First-principles data

indium monosulfide (InS) (C2/m), atomically thin sheet, 1 layer
functional: PBEsol+D3
calculated band gap: 2.1 eV
experiment: bulk InS (orthorhombic, Pnnm): band gap = 2.07 eV (4.2 K)

SrCd (Pm-3m), V_Sr^0, 32-atom cell, Sr-rich
functional: PET-OMAD-S (machine-learned potential)
formation energy: 2.0 eV

demicheleite-(Br) (BiSBr) (Pnma), neutral S-on-Br antisite, 24-atom cell, from the pure elements
functional: PBE+D3(BJ)
formation energy: 2.1 eV

TaW(010) surface (Cmmm), 13.8 Å film
functional: AM05
density of states within about 0.2 eV of the Fermi level: 0.859 states/eV per atom